Computed values

According to r2SCAN+rVV10, Fe_2 cluster adsorbed on Cu(111) (energetically best arrangement flat on the substrate) has a shortest Fe-Fe distance in the cluster of 2.27 Å, a distance to the nearest surface Cu atom of 2.37 Å, a Q_Bader of the cluster of 0.54 e, a net spin magnetisation of the cluster by Hirshfeld partitioning of 6.6 μ_B and an energy to detach the cluster from the support with its shape held frozen (positive if bound) of 4.59 eV. According to r2SCAN+rVV10, a 3-atom Fe cluster on hydroxylated monoclinic HfO2(-111), with 2.3 terminal OH and 2.3 bridging OH per nm² (lowest flat-lying form) has a shortest Fe-Fe distance in the cluster of 2.24 Å, a distance to the nearest surface O atom of 1.96 Å, a Q_Bader of the cluster of 0.54 e, a net spin magnetisation of the cluster by Hirshfeld partitioning of 8.5 μ_B and an energy to detach the cluster from the support with its shape held frozen (positive if bound) of 3.94 eV.